Computed values

MgMnGe2O6 in C2/c, (010) surface, ending in MgO2 over MnGe2O2, from the bulk band edges by HSE06 => ionization potential 6.31 eV
cubic Mg4P6N12Se in I-43m, cubic, (211) surface, a half layer of N termination above N, from the bulk band edges by HSE06 => ionization potential 7.13 eV
BaTi4(PO4)6 in R-3, (10-14) surface, ending in Ti2O4 over O, from the bulk band edges by r2SCAN => ionization potential 7.90 eV
triclinic KC6O3NH2Cl2 in P-1, triclinic, (01-1) surface, a half layer of Cl termination above H, from the bulk band edges by r2SCAN+rVV10 => ionization potential 5.18 eV
hexagonal zinc oxide (ZnO) in P6_3mc, hexagonal, (21-30) surface, ZnO termination above Zn2O2, from the bulk band edges by HSE06 => ionization potential 6.95 eV [experimental value: ZnO (zincite, P63mc): ionisation energy = 7.8 eV (film, nanostructure, nanocrystalline coating, surface not cleaned in vacuum, XPS valence band edge)]
monoclinic dysprosium oxysulfate (Dy2O2(SO4)) in C2/c, monoclinic, (001) surface, Dy termination above O, from the bulk band edges by HSE06 (remark: 4f levels left out) => ionization potential 6.44 eV
Ba2HfSnO6 in Fm-3m, (100) surface, ending in HfSnO4 over Ba2O2, from the bulk band edges by HSE06 => ionization potential 6.68 eV
orthorhombic Ca2VO4 in Pbam, orthorhombic, (111) surface, 2 O termination above CaO, from the bulk band edges by r2SCAN+U => ionization potential 3.90 eV
rhombohedral Sr4RhO6 in R-3c, rhombohedral, (02-21) surface, O (out of Sr2O2) termination above O and Sr2Rh, from the bulk band edges by HSE06 => ionization potential 5.21 eV
spinel cadmium ferrite, (311) surface, a half layer of O termination above Fe, from the bulk band edges by HSE06 => ionization potential 7.32 eV
Rb2Gd4Cu4S9 in C2/m, (001) surface, ending in S over Gd, from the bulk band edges by r2SCAN => ionization potential 5.04 eV
monoclinic lithium orthoniobate (Li3NbO4) in P2/c, monoclinic, (010) surface, Li termination above LiO2, from the bulk band edges by HSE06 => ionization potential 7.40 eV
rhombohedral AgRuF6 in R-3, rhombohedral, (10-14) surface, F termination above F, from the bulk band edges by r2SCAN => ionization potential 7.83 eV
vysotskite (PdS) in P42/m, (100) surface, ending in Pd over 2 S, from the bulk band edges by r2SCAN => ionization potential 6.10 eV
monoclinic PdSiSe3 in C2/m, monoclinic, (100) surface, Se termination above Se and Pd, from the bulk band edges by r2SCAN+rVV10 => ionization potential 5.75 eV
orthorhombic ZnVO3 in Cmcm, orthorhombic, (110) surface, Zn termination above 3 O, from the bulk band edges by HSE06 => ionization potential 6.29 eV
MnSc2SnO6 in R3, (10-14) surface, ending in O over 2 O, from the bulk band edges by r2SCAN+U => ionization potential 6.09 eV
tetragonal Ba2MgGe2O7 in P-42_1m, tetragonal, (101) surface, O (out of GeO) termination above Ba, 2 O, Ge (out of GeO) and MgO, from the bulk band edges by r2SCAN => ionization potential 6.09 eV
LiLa2IrO6 in P21/c, (010) surface, ending in O over O, from the bulk band edges by HSE06 => ionization potential 6.12 eV
monoclinic lanthanum vanadate (LaVO4) in P2_1/c, monoclinic, (001) surface, O termination above 2 O, from the bulk band edges by r2SCAN => ionization potential 7.80 eV
hexagonal gadolinium oxide in P-3m1, trigonal, (01-11) surface, O termination above Gd, from the bulk band edges by r2SCAN => ionization potential 5.57 eV
ZrSe3 in Cmcm, (130) surface, ending in Se over Se and ZrSe, from the bulk band edges by r2SCAN+rVV10 => ionization potential 5.43 eV
monoclinic potassium hypophosphite (KH2PO2) in C2/c, monoclinic, (110) surface, H termination above HPO, from the bulk band edges by r2SCAN => ionization potential 6.45 eV
orthorhombic HgBeS2 in Pna2_1, orthorhombic, (110) surface, S termination above Be, from the bulk band edges by r2SCAN => ionization potential 6.20 eV
triclinic FeVO4·H2O in P-1, triclinic, (001) surface, O termination above O and FeH2, from the bulk band edges by r2SCAN+U => ionization potential 7.56 eV
rhombohedral Hf2Ru3Sb2 in R3m, rhombohedral, (01-12) surface, a half layer of Ru termination above 2 Sb, from the bulk band edges by HSE06 => ionization potential 4.51 eV
monoclinic ScGa3N4 in Cm, monoclinic, (11-1) surface, ScGaN2 termination above Ga2N2, from the bulk band edges by HSE06 => ionization potential 4.67 eV
monoclinic lead fluoride sulfate (Pb2(SO4)F2) in C2/c, monoclinic, (001) surface, Pb termination above O, from the bulk band edges by HSE06 => ionization potential 6.36 eV
rhombohedral Sr6YGa(BO3)6 in R-3, rhombohedral, (31-42) surface, Sr (out of Sr3B3O4) termination above O, a half layer of O, a half layer of O, Sr2B3O4 (out of Sr3B3O4) and 2 O, from the bulk band edges by r2SCAN => ionization potential 5.81 eV
monoclinic vanadium fluorophosphate (V(PO4)F) in C2/c, monoclinic, (111) surface, OF termination above F (out of OF) and PO, from the bulk band edges by r2SCAN+U => ionization potential 8.90 eV
monoclinic bismuth indate (BiInO3) in C2/c, monoclinic, (11-1) surface, O termination above BiO, from the bulk band edges by r2SCAN => ionization potential 6.97 eV
triclinic W2O2(PO4)(P2O7) in P-1, triclinic, (01-1) surface, O termination above O (out of 3 O), WOP, O, 2 O (out of 3 O) and O, from the bulk band edges by r2SCAN+U => ionization potential 8.19 eV